{"compound": "boron-doped silicon grown at 1200 °C with a dopant concentration of 10^18.9 cm⁻³", "method": "VASP (PBEsol with hybrid band edges)", "log₁₀(p/cm⁻³)": 18.90, "base-10 logarithm of the compensating charge per cubic centimeter": 13, "chemical potential excess over saturation [eV]": -0.466}
{"compound": "Ba2Be4Al2O9", "space_group": "P-62c", "method": "GW (G0W0@r2SCAN)", "theoretical band-gap energy [eV]": 6.62}
{"compound": "LaNi2As2", "space_group": "P4/nmm, tetragonal", "system": "(101) slab, nonmagnetic calculation", "method": "GGA-PBE", "surface energy per unit area [J/m^2]": 1.02}
{"compound": "H in Rh–2500 ppm Ir at 150 °C and +1.5 GPa", "method": "GGA-PBE", "remark": "positive pressure is hydrostatic tension", "migration energy Em [eV]": 0.468, "trap binding energy [eV]": -0.0124}
{"compound": "AcInTe2", "space_group": "Fm-3m", "method": "r2SCAN+rVV10", "total magnetic moment per atom [μB/atom]": 0.00}
{"compound": "WSe2, doped with 10^20.55 cm⁻³ Nb, grown at 900 °C with anion share 0.5", "method": "HSE06 defect energies with mass action", "remark": "in holes, at the solubility limit", "log10 of the doping limit per cubic centimeter": 20.89}
{"compound": "YRh3B2", "space_group": "P6/mmm, hexagonal", "system": "(11-21) slab", "method": "PET-MAD (on structures that it relaxed, not DFT)", "dissociative adsorption barrier of gas-phase N2 (MLIP, on MLIP-relaxed structures) [eV]": 0.40}
{"compound": "Na2SrO2", "space_group": "P-3m1", "system": "ion: Na, by: vacancy, directions: 1", "method": "r2SCAN (on a learned potential's structures, which DFT didn't relax again where its forces were small, with any size correction from that potential's own relaxations)", "Na migration energy Em (vacancy mechanism) [eV]": 0.23}